{"compound": "Cs2MnTe2", "space_group": "Ibam, No. 72", "method": "r2SCAN+rVV10", "density [g/cc]": 4.47, "ΔE vs. competing phases [meV/atom]": -33, "cohesive energy of the solid [eV atom⁻¹]": 3.12}
{"compound": "HfWOs", "space_group": "Cmmm, No. 65", "method": "PBE", "density [g/cc]": 18.08, "ΔE vs. competing phases [meV/atom]": 61, "cohesive energy of the solid [eV atom⁻¹]": 8.12, "D(E_F) [per eV per atom]": 0.29}
{"compound": "BaIr2P2", "space_group": "I4/mmm, No. 139", "method": "r2SCAN", "density [g/cc]": 9.71, "ΔE vs. competing phases [meV/atom]": 29, "D(E_F) [per eV per atom]": 0.50}
{"compound": "Rb3LiSb4O12", "space_group": "P3, No. 143", "method": "r2SCAN", "density [g/cc]": 4.73, "cohesive energy of the solid [eV atom⁻¹]": 4.16}